Hf3Co8Au [R3m] by PBEsol → magnetic moment 0.46 μB per atom
CoCu4Al7 [Cmm2] by rSCAN (remark: doubtful: it includes the strain energy of another functional's geometry) → formation energy -0.10 eV per atom
manganese carbonate (MnCO3) [P2/c], uud state by LDA → magnetic moment 0.33 μB per atom
CdZnTe2 [P-4m2] by PBEsol+SOC → electron effective mass 0.04 electron masses
BaHfSb2O8 [C2/m], +1.5% biaxial strain in the (001) plane, other dimensions held by MACE-MPA-0+D3(BJ) (machine-learned potential) → energy relative to the unstrained cell 3.082 meV/atom, mean in-plane stress, positive in tension 1.833 GPa
Co4PtFe [Pmm2] by OFR2 (remark: doubtful: it includes the strain energy of another functional's geometry) → formation energy -0.03 eV per atom
MnCo2Ni9 [P4/mmm] by r2SCAN → magnetic moment 1.17 μB per atom
Na3Ba3As2Bi [P-62m], under 3 GPa by GLLB-SC → electron effective mass 0.31 electron masses
Fe2CoGe [F-43m], biaxial ε_∥ = +2%, (110) plane by PBEsol → density of states within about 0.2 eV of the Fermi level 0.513 states/eV per atom, mean Fermi velocity 3.600 10⁵ m/s, spin polarisation near the Fermi level 21.32 %, largest spin moment on one atom 2.641 μB, magnetocrystalline anisotropy (positive for an easy axis) -0.012 meV/atom, magnetocrystalline anisotropy per volume (positive for an easy axis) -0.165 MJ/m³
MgZnGa2Al2O8 [Imm2], biaxial ε_∥ = -0.5%, (001) plane by SevenNet-l3i5 (machine-learned potential) → volume 10.2 Å³ per atom
MnOsSe2 [P-4m2] by rev-vdW-DF2 → volume 19.9 Å³ per atom
InB3N4 [Amm2], biaxial ε_∥ = -0.75%, (010) plane by PBEsol → hole mass (harmonic mean over directions) 0.538 m_e, energy relative to the unstrained cell 1.580 meV/atom, mean in-plane stress, positive in tension -3.280 GPa
Ta3Au2 [I4/mmm] by EAM (force field) (remark: doubtful: it relaxed to a cell whose proportions differ from the given one's by over 8%) → bulk modulus 159 GPa
AuSnBi [P-43m] by PBEsol → bulk modulus 75 GPa
monoclinic niobium ditelluride [C2/m], biaxial ε_∥ = +1.5%, (010) plane by WC → density of states within about 0.2 eV of the Fermi level 0.451 states/eV per atom
InGa5AsSb5 [P3m1], uniaxial strain ε = +1.2% along [0001] by r²SCAN+D3(BJ) → calculated band gap 0.16 eV